tetragonal La2Rh3AuSn4 (P-4m2) by r2SCAN -> width of hyperbolic range 0.00 eV, mean interband ε2 from 800 to 2500 nm 31
tetragonal Pt3AuBe2 (P4/mmm) by r2SCAN -> width of hyperbolic range 0.00 eV, mean interband ε2 from 800 to 2500 nm 29
Ca2Ni3Ga4 (Fmmm) by r2SCAN -> width of hyperbolic range 0.00 eV, mean interband ε2 from 800 to 2500 nm 50
DyPtGa (Pnma) by r2SCAN -> width of hyperbolic range 0.00 eV, mean interband ε2 from 800 to 2500 nm 40
trigonal Ba2Au6Ge (P-3m1) by r2SCAN -> width of hyperbolic range 0.00 eV, mean interband ε2 from 800 to 2500 nm 33
monoclinic Y3Pd4Ga2 (C2/m) by r2SCAN -> width of hyperbolic range 0.00 eV, mean interband ε2 from 800 to 2500 nm 44
InSnSb (R3m) by r²SCAN+rVV10 -> width of hyperbolic range 0.00 eV, mean interband ε2 from 800 to 2500 nm 66
WPd9Cu2 (P4/mmm) by r2SCAN -> width of hyperbolic range 0.00 eV, mean interband ε2 from 800 to 2500 nm 63
orthorhombic Nb12Pt3In (Pmmm) by r2SCAN -> width of hyperbolic range 0.00 eV, mean interband ε2 from 800 to 2500 nm 71
tetragonal Ni8Sb (I4/mmm) by r2SCAN -> width of hyperbolic range 0.00 eV, mean interband ε2 from 800 to 2500 nm 45
orthorhombic SrAu6Bi2 (Immm) by r2SCAN -> width of hyperbolic range 0.00 eV, mean interband ε2 from 800 to 2500 nm 35
rhombohedral Mg4Rh3Ag (R-3m) by r2SCAN -> width of hyperbolic range 0.00 eV, mean interband ε2 from 800 to 2500 nm 26
tetragonal NiPd2Zn4 (I4/mmm) by r2SCAN -> width of hyperbolic range 0.00 eV, mean interband ε2 from 800 to 2500 nm 24
orthorhombic Y6Mg5Zn (Cmmm) by r2SCAN -> width of hyperbolic range 0.00 eV, mean interband ε2 from 800 to 2500 nm 20
orthorhombic SrGa2Ge (Pnma) by r2SCAN -> width of hyperbolic range 0.00 eV, mean interband ε2 from 800 to 2500 nm 34
monoclinic Ag3Au2Bi2 (C2/m) by r2SCAN -> width of hyperbolic range 0.00 eV, mean interband ε2 from 800 to 2500 nm 51